Calculated properties

Ba6OS2Se3 (C2/m, no. 12) | HSE | calculated least direct gap 2.88 eV | calculated band gap with spin-orbit coupling 2.67 eV
Se3V (P2_1/m, no. 11) | HSE | calculated least direct gap 0.11 eV
Br3Nb (P-1, no. 2) | HSE | calculated least direct gap 1.12 eV | calculated band gap with spin-orbit coupling 1.13 eV
Ruddlesden–Popper Ho2O5S2Ti2 | r²SCAN (remark: 4f levels left out) | calculated least direct gap 1.03 eV
PrZn3P3 (P63/mmc) | GW (G₀W₀@HSE06) (remark: 4f levels left out) | calculated least direct gap 1.90 eV | quasiparticle weight at valence top 0.78 | quasiparticle weight at conduction bottom 0.79
O4RuTa (I4_1md, no. 109) | HSE | calculated least direct gap 1.73 eV
C2H2BNF4 (P2_1, no. 4) | r2SCAN+rVV10 | calculated least direct gap 6.47 eV
C4H6O6 (P-1) | HSE | calculated least direct gap 5.84 eV | calculated band gap with spin-orbit coupling 5.79 eV
NaGaH4 (Cmcm) | HSE | calculated least direct gap 6.22 eV | calculated band gap with spin-orbit coupling 5.93 eV
Pa2PbSe6 (P-31m, no. 162) | HSE | calculated least direct gap 1.46 eV | calculated band gap with spin-orbit coupling 1.04 eV | calculated least direct gap with spin-orbit coupling 1.25 eV
CuNiO6Te (P4_2nm, no. 102) | HSE | calculated least direct gap 1.50 eV | calculated band gap with spin-orbit coupling 1.48 eV
H3NNaO3P (P6_3, no. 173) | HSE | calculated least direct gap 7.06 eV | calculated band gap with spin-orbit coupling 7.06 eV
C6H3N2SBr (P-1, no. 2) | r2SCAN+rVV10 | calculated least direct gap 2.61 eV
K8Sb4Sn (Fd-3m, no. 227) | r2SCAN+rVV10 | calculated least direct gap 0.50 eV | calculated band gap with spin-orbit coupling 0.34 eV
Mg2O6SbSc (R3, no. 146) | HSE | calculated least direct gap 5.78 eV | calculated band gap with spin-orbit coupling 5.71 eV | calculated least direct gap with spin-orbit coupling 5.77 eV
Br4HgTl2 (C2/m, no. 12) | HSE | calculated least direct gap 2.77 eV | calculated band gap with spin-orbit coupling 2.68 eV | calculated least direct gap with spin-orbit coupling 2.68 eV